{"compound": "the gas-phase dissociation BF(NH2)2 → BF(NH2) + NH2", "method": "r2SCAN-D4//ωB97X-D3(BJ)", "remark": "not checked against measurements", "bond dissociation energy D_0 [eV]": 5.25}
{"compound": "the gas-phase dissociation BCpCl2 → BCl2 + Cp", "method": "r2SCAN-D4//ωB97X-D3(BJ)", "remark": "not checked against measurements", "bond dissociation energy D_0 [eV]": 3.31}
{"compound": "the gas-phase dissociation WClBr3 → WBr3 + Cl", "method": "CCSD(T)//ωB97X-D3(BJ)", "remark": "not checked against measurements", "bond dissociation energy D_0 [eV]": 3.80}
{"compound": "gas-phase dissociation SbH2(NEtMe) → SbH(NEtMe) + H", "method": "PBE0-D3(BJ)//ωB97X-D3(BJ)", "remark": "not checked against measurements", "bond dissociation energy D_0 [eV]": 2.53}
{"compound": "loss of CO from Ir(CO)(NH3) to give Ir(NH3) in the gas phase", "method": "B2GP-PLYP-D3(BJ)//ωB97X-D3(BJ)", "remark": "not checked against measurements; spin-contaminated", "bond dissociation energy D_0 [eV]": 3.77}
{"compound": "the gas-phase dissociation BH2(NEtMe) → BH2 + NEtMe", "method": "B2GP-PLYP-D3(BJ)//ωB97X-D3(BJ)", "remark": "not checked against measurements", "bond dissociation energy D_0 [eV]": 5.55}
{"compound": "gas-phase dissociation SnMe3Br → SnMe2Br + CH3", "method": "B2GP-PLYP-D3(BJ)//ωB97X-D3(BJ)", "remark": "not checked against measurements", "bond dissociation energy D_0 [eV]": 2.86}
{"compound": "gas-phase dissociation CH3C≡CH → CH2C≡CH + H", "system": "parent molecule: propyne", "method": "B2GP-PLYP-D3(BJ)//ωB97X-D3(BJ)", "remark": "not checked against measurements", "bond dissociation energy D_0 [eV]": 3.82}
{"compound": "the gas-phase dissociation BHMe → BH + CH3", "method": "r2SCAN-D4//ωB97X-D3(BJ)", "remark": "not checked against measurements", "bond dissociation energy D_0 [eV]": 3.91}
{"compound": "gas-phase dissociation InF3(SMe2) → InF3 + Me2S", "method": "B2GP-PLYP-D3(BJ)//ωB97X-D3(BJ)", "remark": "not checked against measurements", "bond dissociation energy D_0 [eV]": 1.38}
{"compound": "gas-phase dissociation SiCl2(SMe) → SiCl2 + SMe", "method": "B2GP-PLYP-D3(BJ)//ωB97X-D3(BJ)", "remark": "not checked against measurements", "bond dissociation energy D_0 [eV]": 1.95}
{"compound": "dissociation of gaseous Ru(C2H4) into Ru and C2H4", "method": "B2GP-PLYP-D3(BJ)//ωB97X-D3(BJ)", "remark": "not checked against measurements; an atom's spin-orbit lowering may be too small", "bond dissociation energy D_0 [eV]": 1.56}
{"compound": "loss of CO from Co(SiCl3)(CO)4 to give Co(SiCl3)(CO)3 in the gas phase", "method": "PBE0-D3(BJ)//ωB97X-D3(BJ)", "remark": "not checked against measurements", "bond dissociation energy D_0 [eV]": 1.58}
{"compound": "gas-phase dissociation AlH(NHMe) → AlH + NHMe", "method": "CCSD(T)//ωB97X-D3(BJ)", "remark": "not checked against measurements", "bond dissociation energy D_0 [eV]": 2.76}
{"compound": "loss of CF3 from P(CF3)3 to give P(CF3)2 in the gas phase", "method": "B2GP-PLYP-D3(BJ)//ωB97X-D3(BJ)", "remark": "not checked against measurements", "bond dissociation energy D_0 [eV]": 2.83}
{"compound": "gas-phase dissociation SiEt(OMe)2 → Si(OMe)2 + C2H5", "method": "PBE0-D3(BJ)//ωB97X-D3(BJ)", "remark": "not checked against measurements", "bond dissociation energy D_0 [eV]": 1.61}
{"compound": "dissociation of gaseous Ga(SiH3) into Ga and SiH3", "method": "PBE0-D3(BJ)//ωB97X-D3(BJ)", "remark": "not checked against measurements", "bond dissociation energy D_0 [eV]": 2.24}
{"compound": "removal of one chlorine atom from an isolated ZrCl3(NH2) molecule to leave ZrCl2(NH2)", "method": "PBE0-D3(BJ)//ωB97X-D3(BJ)", "remark": "not checked against measurements", "bond dissociation energy D_0 [eV]": 4.92}
{"compound": "gas-phase dissociation Ru(allyl)I(CO)3 → RuI(CO)3 + allyl", "method": "r2SCAN-D4//ωB97X-D3(BJ)", "remark": "not checked against measurements", "bond dissociation energy D_0 [eV]": 2.40}
{"compound": "gas-phase dissociation P(OMe) → P + OCH3", "method": "B2GP-PLYP-D3(BJ)//ωB97X-D3(BJ)", "remark": "not checked against measurements", "bond dissociation energy D_0 [eV]": 3.27}
{"compound": "gas-phase dissociation BF3(thf) → BF3 + THF", "system": "thf: tetrahydrofuran", "method": "r2SCAN-D4//ωB97X-D3(BJ)", "remark": "not checked against measurements", "bond dissociation energy D_0 [eV]": 0.74}
{"compound": "removal of one iodine atom from an isolated CF2ICF2I molecule to leave CF2ICF2", "system": "parent molecule: tetrafluoro-1,2-diiodoethane", "method": "ωB97M-V//ωB97X-D3(BJ)", "remark": "not checked against measurements", "bond dissociation energy D_0 [eV]": 2.12}
{"compound": "the gas-phase dissociation Sn(OEt) → Sn + OEt", "method": "PBE0-D3(BJ)//ωB97X-D3(BJ)", "remark": "not checked against measurements; an atom's spin-orbit lowering may be too small; a structure keeps a stray imaginary mode", "bond dissociation energy D_0 [eV]": 2.99}
{"compound": "removal of one chlorine atom from an isolated CrOCl2 molecule to leave CrOCl", "method": "ωB97M-V//ωB97X-D3(BJ)", "remark": "not checked against measurements", "bond dissociation energy D_0 [eV]": 3.54}